r2SCAN + SOC run on NaLi₂AsO₄ (#31) finished: valence spin splitting = 0.00 meV, conduction spin splitting = 0.00 meV